We ran DD-r²SCAN on an oxygen divacancy (V_O–V_O) in IGZO (P2/m) (cation-ordered structure, lowest-energy configuration for each charge state) (remark: not checked against measurements) and found that its lowest eigenvalue of the elastic dipole tensor in charge state +2, with the Fermi level at the VBM (positive for lattice expansion) is -9.0 eV, its middle of the three eigenvalues of the elastic dipole P, charge state q = +2, Fermi level pinned at the VBM, P > 0 for expansion is 7.1 eV and its largest principal value of the elastic dipole tensor in charge state +2 with the Fermi level at the VBM (positive for lattice expansion) is 15.4 eV.
When the gas-phase dissociative ionization e⁻ + MgH(iPr) → Mg(iPr) + H⁺ + 2 e⁻ is calculated with ωB97M-V//ωB97X-D3(BJ) (remark: not checked against measurements), the reaction threshold energy from thermochemistry at 0 K is 16.41 eV.
When gaseous AlMe(CF3)⁻ (singlet, anion of: methyl(trifluoromethyl)aluminium) is calculated with ωB97X-D3(BJ), the Al partial atomic charge (Hirshfeld) is -0.15 e, the methyl ligand charge (Hirshfeld) is -0.37 e and the Hirshfeld charge on the CF₃ group is -0.48 e.
We ran CCSD(T) with measured sublimation enthalpies on the reaction Rh(acac)(cod)(g) + 63/4 O2(g) → Rh(s) + 11 CO2(g) + 2 CO(g) + 19/2 H2O(g) (acac: acetylacetonate, cod: 1,5-cyclooctadiene) and found that its heat of reaction at 298 K (ΔH) is -68.71 eV.
We ran TASK on r²SCAN geometries on In₂O₃ (space group Ia-3) with 6.25% of the In atoms replaced by Sc (1.9×10²¹ cm⁻³) (dopants: neutral and periodic, site neighbors: 6 O, lattice: undoped r2SCAN, site symmetry: 2, SOC: off) (remark: not checked against measurements; another form is close in energy, and other methods may prefer it) and found that its dopant-induced VB edge shift (host-core reference) is -0.001 eV, its valence-band-edge spectral weight after doping is 92 %, its Sc contribution to the valence band maximum is 0.2 %, its energy shift of the bottom of the conduction band on doping, with the cores of the host atoms lined up is 0.196 eV, its remaining spectral weight at the bottom of the conduction band is 96 % and its Sc contribution to the conduction band minimum is 1.0 %.
When the bimolecular gas-phase exchange Al(C₂H₅)₃ + AlH₃ → AlH(C₂H₅)₂ + AlH₂(C₂H₅) is calculated with transition-state theory with Eckart tunneling on r²SCAN-D4//ωB97X-D3(BJ) (remark: not checked against measurements; in ωB97M-V at 300 °C it's limited by collisions, so only an upper bound; overstated, as the saddle lies below the reactants; the pair may be trapped as a complex), the base-10 logarithm of the limiting high-pressure rate constant k∞ in cm³ molecule⁻¹ s⁻¹ at 100 °C is -9.4, the base-10 logarithm of the limiting high-pressure rate constant k∞ in cm³ molecule⁻¹ s⁻¹ at 200 °C is -9.3, the base-10 logarithm of the limiting high-pressure rate constant k∞ in cm³ molecule⁻¹ s⁻¹ at 300 °C is -9.3 and the base-10 logarithm of the limiting high-pressure rate constant k∞ in cm³ molecule⁻¹ s⁻¹ at 400 °C is -9.3.
We ran r²SCAN+rVV10 on the reaction RuO4 → RuO3* + O* at a full inhibitor layer of acetylacetone (enol) (bound by Hacac → C5H7O2* + ½ H2; 2.7 per nm²) on bare Cu(111) (1.48 nm² cell) (remark: the inhibitors move aside, over an unknown barrier) and found that its Bader charge on the reacting Ru atom in the transition state is 1.52 e and its Bader charge on the reacting O atom in the transition state is -1.06 e.
We ran r²SCAN on S trapped at a vacancy in W (Im-3m) (vacancies in equilibrium, under 1 bar each of H2S and H2, if no compound forms) (remark: not checked against measurements) and found that its log10 of the equilibrium concentration of dissolved S in atoms per host atom at 100 °C is -39.6, its log10 of the equilibrium concentration of dissolved S in atoms per host atom at 400 °C is -22.5 and its log10 of the equilibrium concentration of dissolved S in atoms per host atom at 800 °C is -14.4.
When Ti at the Σ11 (113)[1-10] symmetric tilt grain boundary in fcc Ir (substituting for Ir, 1.17 solute atoms per nm²) is calculated with r²SCAN (remark: the solute's site lies off the boundary plane), the shortest titanium-iridium distance is 2.64 angstrom, the QTAIM (Bader) atomic charge of the Ti solute is 1.61 e and the normal expansion relative to the clean grain boundary is 0.00 angstrom.
When the initial uptake of MoCl5 after the inhibitor aniline (100 Pa; a full layer wherever it stays) on bare Mo(110) versus 4H-SiC(0001), with one OH on each top Si atom (precursor at 10 Pa) is calculated with transition-state theory on r²SCAN+rVV10 (no better than guessing on published processes) (remark: this method missed its lab check on sticking probabilities; first steps on ideal surfaces, not a film's selectivity; this approach missed its lab check on selectivity; uptake on hydroxylated SiC may be too high), the decades of uptake selectivity, Mo(110) over hydroxylated SiC, at 250 °C is 8.4.
When the gas-phase dissociative electron attachment e⁻ + Sb(NMe2)2 → Sb(NMe2) + NMe2⁻ is calculated with CCSD(T)//ωB97X-D3(BJ) (remark: not checked against measurements; a ground state's spin is unsure), the reaction threshold energy from thermochemistry at 0 K is 1.60 eV.
When a free-standing (101) slab of polar orthorhombic (Pca21) ZrO₂ with 8 cation layers (polar axis along c, 1 × (O → 2 Cl) per face per 37 Å² cell, face polarity as cut) is calculated with r²SCAN+rVV10 (remark: not checked against measurements; the film left that phase as it relaxed, and what it became depends on the search), the effective co-ordination number of cation layer 7, counting inwards from the face with positive bound polarisation charge is 6.2 and the effective co-ordination number of cation layer 8, counting inwards from the face with positive bound polarisation charge is 5.8.
We ran scalar-relativistic PBE0 on a free pair of neutral beryllium and cobalt atoms (lowest electronic state found, relative to the separated-atom limit) (remark: not checked against measurements) and found that its interaction energy at a separation of 0.35 Å is 623.2 eV, its interaction energy at a separation of 0.4 Å is 441.1 eV, its interaction energy at a separation of 0.45 Å is 322.3 eV, its interaction energy at a separation of 0.5 Å is 239.7 eV, its interaction energy at a separation of 0.6 Å is 134.0 eV and its interaction energy at a separation of 0.7 Å is 74.96 eV.
We ran HSE06 on r²SCAN+rVV10 geometries on Mn in place of Ti at the 180° domain wall on (100) in tetragonal BaTiO3 (with a and b clamped to SrTiO3, charge 0, defect at (0.5, 0.5, 0.5) of the non-polar parent's cell, one defect per 65 Å² of wall, wall moving held flat) (remark: not checked against measurements; may not be converged with the cell's length) and found that its ΔE‡ of the domain-wall step through the defect, easier direction is 0.448 eV, its Ea for the wall step through the defect, harder direction is 0.448 eV, its Ea for domain-wall motion past the defect (overall, easy direction) is 0.448 eV, its overall energy barrier for the domain wall to pass the defect, harder direction is 0.448 eV and its activation energy for motion of an equal area of pristine domain wall is 0.413 eV.
We ran r²SCAN on an O atom (neighbours Ga at 1.89 Å (which has 4 O), Zn at 1.90 Å (4 O), In at 2.17 Å (4 O), In at 2.36 Å (6 O); 2.44 Å from the defect) at interstitial H (charge -1; as H on metal; nearest metals Zn at 1.9 Å, In at 2.0 Å, In at 2.2 Å, Zn at 3.2 Å and Ga at 3.3 Å) in amorphous multicomponent oxide with In, Ga and Zn cations in a mole ratio of 5:1:6 (remark: such values missed their lab check; a learned potential made the glass; usually not the lowest form at this charge) and found that its C_Q(¹⁷O) is 3.08 MHz and its quadrupolar asymmetry parameter ηQ is 0.19.
We ran rev-vdW-DF2 on 1L-AlTe (GaSe type) on polar 1L α-In₂Se₃ (1×1 on 1×1 cells, the polar layer strained to fit, the polar layer's dipole away from GaSe-type AlTe, which lies on its sixfold side) (remark: not checked against measurements) and found that its VBM relative to the vacuum level above is -5.390 eV and its EC − E_vac,top is -5.176 eV.